Ni4SeO3 (space group I-42m) by DFT (PBEsol) → longitudinal speed of sound in a polycrystal 5.529 km/s, transverse speed of sound in a polycrystal 2.194 km/s, elastic Debye temperature 328.0 K
YSc2AlO6 (space group R3) by DFT (PBEsol) → longitudinal speed of sound in a polycrystal 7.866 km/s, transverse speed of sound in a polycrystal 4.415 km/s, elastic Debye temperature 634.4 K
Mo2PtB2 (space group Immm) by DFT (PBEsol) → longitudinal speed of sound in a polycrystal 6.281 km/s, transverse speed of sound in a polycrystal 3.196 km/s, elastic Debye temperature 475.2 K
MgPt6Pd (space group Fm-3m) by DFT (PBEsol) → longitudinal speed of sound in a polycrystal 4.383 km/s, transverse speed of sound in a polycrystal 2.095 km/s, elastic Debye temperature 285.0 K
Al3GaPAsSb2 (space group Amm2) by DFT (PBEsol) → longitudinal speed of sound in a polycrystal 5.162 km/s, transverse speed of sound in a polycrystal 2.912 km/s, elastic Debye temperature 329.4 K
HfTaMo2 (space group Fm-3m) by SevenNet-0 (machine-learned potential) → longitudinal speed of sound in a polycrystal 4.041 km/s, transverse speed of sound in a polycrystal 1.101 km/s, elastic Debye temperature 143.6 K
W8Al3B (space group P422) by DFT (PBEsol) → longitudinal speed of sound in a polycrystal 5.284 km/s, transverse speed of sound in a polycrystal 2.822 km/s, elastic Debye temperature 386.2 K
Bi3AlO (space group Pm-3m) by MACE-MPA-0 (machine-learned potential) → longitudinal speed of sound in a polycrystal 3.162 km/s, transverse speed of sound in a polycrystal 1.028 km/s, elastic Debye temperature 117.6 K
HfTaW2Si2 (space group Fmm2) by DFT (PBEsol) → longitudinal speed of sound in a polycrystal 5.271 km/s, transverse speed of sound in a polycrystal 2.903 km/s, elastic Debye temperature 386.9 K
Ba2ZnPb (space group Fm-3m) by HSE06 hybrid DFT → longitudinal speed of sound in a polycrystal 2.800 km/s, transverse speed of sound in a polycrystal 1.697 km/s, elastic Debye temperature 166.4 K
Ba2CrTeO6 (space group Fm-3m) by HSE06 hybrid DFT → longitudinal speed of sound in a polycrystal 6.393 km/s, transverse speed of sound in a polycrystal 3.758 km/s, elastic Debye temperature 521.2 K
HfV2Pd2 (space group Cmcm) by DFT (PBEsol) → longitudinal speed of sound in a polycrystal 4.628 km/s, transverse speed of sound in a polycrystal 1.980 km/s, elastic Debye temperature 269.0 K
MoRh2Al (space group I4/mmm) by DFT (PBEsol) → longitudinal speed of sound in a polycrystal 5.939 km/s, transverse speed of sound in a polycrystal 2.743 km/s, elastic Debye temperature 381.6 K
TiVCr4 (space group F-43m) by MACE-MPA-0 (machine-learned potential) → longitudinal speed of sound in a polycrystal 6.359 km/s, transverse speed of sound in a polycrystal 3.047 km/s, elastic Debye temperature 432.9 K
Cu2HgSnSe2STe (space group Cm) by DFT (PBEsol) → longitudinal speed of sound in a polycrystal 3.735 km/s, transverse speed of sound in a polycrystal 1.815 km/s, elastic Debye temperature 209.1 K
BaCaH2O2At2 (space group Cm) by DFT (PBEsol) → longitudinal speed of sound in a polycrystal 2.455 km/s, transverse speed of sound in a polycrystal 1.068 km/s, elastic Debye temperature 123.5 K
Ag3AsSe4 (space group P-43m) by BLYP → longitudinal speed of sound in a polycrystal 3.104 km/s, transverse speed of sound in a polycrystal 1.266 km/s, elastic Debye temperature 137.8 K
NbWGe2Si2 (space group C2/m) by DFT (PBEsol) → longitudinal speed of sound in a polycrystal 6.583 km/s, transverse speed of sound in a polycrystal 4.102 km/s, elastic Debye temperature 550.1 K
TiSiO4 (space group F-43m) by SevenNet-l3i5 (machine-learned potential) → longitudinal speed of sound in a polycrystal 8.629 km/s, transverse speed of sound in a polycrystal 3.625 km/s, elastic Debye temperature 442.5 K
Al2In2NP2As (space group Pm) by DFT (PBEsol) → longitudinal speed of sound in a polycrystal 5.473 km/s, transverse speed of sound in a polycrystal 2.914 km/s, elastic Debye temperature 354.8 K
LaAu4In (space group F-43m) by MACE-MPA-0 (machine-learned potential) → longitudinal speed of sound in a polycrystal 2.761 km/s, transverse speed of sound in a polycrystal 1.017 km/s, elastic Debye temperature 123.3 K
ZrV3C4 (space group Pm-3m) by GFN1-xTB (tight binding) → longitudinal speed of sound in a polycrystal 7.891 km/s, transverse speed of sound in a polycrystal 4.346 km/s, elastic Debye temperature 678.1 K
Ta4AlGa3B4 (space group Cm) by DFT (PBEsol) (remark: doubtful: it relaxed to a cell whose proportions differ from the given one's by over 8%) → longitudinal speed of sound in a polycrystal 5.684 km/s, transverse speed of sound in a polycrystal 3.279 km/s, elastic Debye temperature 468.8 K
MgCuP (space group F-43m) by PET-OMAD-S (machine-learned potential) → longitudinal speed of sound in a polycrystal 5.917 km/s, transverse speed of sound in a polycrystal 3.233 km/s, elastic Debye temperature 426.2 K
Sc6In4AlGa (space group I4/mmm) by DFT (PBEsol) → longitudinal speed of sound in a polycrystal 4.946 km/s, transverse speed of sound in a polycrystal 2.851 km/s, elastic Debye temperature 344.3 K
NbAg2Au2 (space group Cm) by HSE06 hybrid DFT → longitudinal speed of sound in a polycrystal 3.778 km/s, transverse speed of sound in a polycrystal 1.646 km/s, elastic Debye temperature 213.9 K
YScB4 (space group Pmmm), (1+1) SL by vdW-DF2 → longitudinal speed of sound in a polycrystal 9.077 km/s, transverse speed of sound in a polycrystal 5.773 km/s, elastic Debye temperature 838.2 K
C4Nb7Mo (space group P3m1) by DFT (PBEsol) → longitudinal speed of sound in a polycrystal 6.845 km/s, transverse speed of sound in a polycrystal 3.603 km/s, elastic Debye temperature 502.4 K
Cu2InGaW4O16 (space group C2) by DFT (PBEsol) → longitudinal speed of sound in a polycrystal 5.215 km/s, transverse speed of sound in a polycrystal 2.595 km/s, elastic Debye temperature 388.8 K
In2Al3As5 (space group Imm2) by DFT (PBEsol) → longitudinal speed of sound in a polycrystal 4.903 km/s, transverse speed of sound in a polycrystal 2.716 km/s, elastic Debye temperature 308.9 K
NaLaRuH6 (space group F-43m) by PET-OMAD-S (machine-learned potential) → longitudinal speed of sound in a polycrystal 4.388 km/s, transverse speed of sound in a polycrystal 2.356 km/s, elastic Debye temperature 356.6 K
Ba4H4AtCl3 (space group I4mm) by DFT (PBEsol) → longitudinal speed of sound in a polycrystal 2.987 km/s, transverse speed of sound in a polycrystal 1.569 km/s, elastic Debye temperature 180.5 K